First-principles data

crystal; symmetry; case; functional; remark; result
NaLuO2; P63/mmc; +2% uniaxial strain along [1-100], other dimensions held; HSE06+BSE; -; refractive index at 589 nm with excitons 1.997
FePt2Cd intermetallic; #123; -; DFT-PBEsol; -; net moment 0.87 μB/atom
Mg2Ta2O7 (magnesium tantalum oxide); #227; -; DFT-PBEsol; -; volume 12.0 Å³/atom
Ba2AlTaO6 (barium aluminum tantalum oxide); #225; -; DFT-r2SCAN; -; "mean lattice thermal conductivity at 300 K 8.724 W/(m K); mean lattice thermal conductivity at 300 K with a single isotope of each element 8.762 W/(m K)"
Ga7P2N3Sb2; R3m; -; DFT-PBEsol; -; density of states within about 0.4 eV of the Fermi level 0.234 states/eV per atom
Zr2InC (zirconium indium carbide); #160; -; PET-OMAD-S (machine-learned potential); -; energy of formation -0.77 eV/atom
KSrHf2O6 (potassium strontium hafnium oxide); #123; on the lattice of KSrNb2O6; optB88-vdW+U; -; density of states within about 0.2 eV of the Fermi level 0.568 states/eV per atom
Rh2InSn intermetallic; #123; -; BEEF-vdW; -; density of states within about 0.2 eV of the Fermi level 0.601 states/eV per atom
Mn2PrSiGe; #63; -; PBEsol+SOC; -; largest orbital moment on one atom, in size 1.480 μB
BaMgTe2 (barium magnesium telluride); #166; -; TASK; -; computed band gap 2.65 eV
NaCu2PSe2S2; Fmm2; -; DFT-PBEsol; doubtful; hole mass (harmonic mean over directions) 0.631 m_e
Ca2Os2Si2C; C2/m; -; DFT-PBEsol; -; bulk modulus 111 GPa
Zr3SeS2; #155; -; GFN1-xTB (tight binding); -; "shear modulus (Hill average) 33.15 GPa; Young's modulus (Hill average) 83.88 GPa; highest zone-centre vibration of the computed cell 218.4 cm⁻¹; energy of mixing from ZrS and ZrSe in the P-6m2 structure -12.76 meV/atom; Poisson's ratio (Hill average) 0.265; longitudinal speed of sound in a polycrystal 4.304 km/s"
VTa4C2N3; #156; -; DFT-r2SCAN; -; "density 13.14 g/cm³; mean distance to the nearest neighbour 2.195 Å; lattice constant a 2.949 Å; lattice constant c 14.11 Å; mean distance from the V site to its 6 nearest neighbours 2.151 Å"
Ti2Re; P-3m1; -; OFR2; -; energy of formation -0.34 eV/atom
TiPd5Sb (titanium palladium antimonide); #123; -; PET-OMat-S (machine-learned potential); -; volume 17.0 Å³/atom
tetragonal SiS2; I-42d; -0.5% uniaxial strain along [100]; DFT-PBEsol; -; lowest optical phonon at the zone centre (negative if imaginary) 114.8 cm⁻¹
SrTa2S4O2; C2; -; DFT-r2SCAN; -; volume 20.6 Å³/atom
GeBi2SeTe3; #160; +3.6% biaxial strain in the (11-20) plane; HISS; -; computed smallest direct gap 0.347 eV
InOF; #14; -; DD-RSH-CAM+SOC; -; computed smallest direct gap 4.307 eV
LuIrCoIn intermetallic; #44; -; DFT-HSE06; -; density of states within about 0.4 eV of the Fermi level 0.281 states/eV per atom
CaCu intermetallic; #63; on the lattice of CaAu; r2SCAN+SOC; -; computed band gap 0.00 eV
Al3Ga5Sb7As; #6; -; DFT-HSE06; -; volume 28.3 Å³/atom
BaAgGe3; Fmm2; -; DFT-r2SCAN; doubtful: the k-mesh, or the interpolation on it, may be too coarse; "lattice constant a 6.589 Å; lattice constant b 6.627 Å"
SrMgS2 (strontium magnesium sulfide); #123; -; DFT-PBEsol; -; energy of formation -1.67 eV/atom
Na2AgTlBr6 (sodium silver thallium bromide); #146; -; HISS; doubtful; hole mass (harmonic mean over directions) 1.558 m_e
CuScO2 (copper scandium oxide); #12; -; PET-OMAD-S (machine-learned potential); -; elastic Debye temperature 382.1 K
CsCaP (cesium calcium phosphide); #129; -0.5% biaxial strain in the (001) plane; DFT-PBEsol; -; volume 33.2 Å³/atom
RbVBr3 (rubidium vanadium bromide); #194; -; DFT-r2SCAN; not the ground state; net moment 0.60 μB/atom
BaSrGaGe (barium strontium gallium germanide); #38; -; DFT-PBEsol; doubtful; phonon-limited resistivity at 300 K 124.8 μΩ cm
Zn3MgSi4As8; #1; -; DFT-HSE06; -; energy of formation -0.31 eV/atom
NaAlS2; P-4m2; -; DFT-PBEsol; -; mean electron mass 0.28 m_e